Computed values

[r2SCAN+rVV10] Rh(111) with adsorbed TaCl5 and no other surface species or termination layer, 1.01 intact molecules per nm²: d_min(Ta_ads-Rh_surf) = 2.45 Å, d_min(Cl_ads-Rh_surf) = 2.39 Å, largest-magnitude change in Ta-Cl bond length on adsorption (signed) = 0.336 Å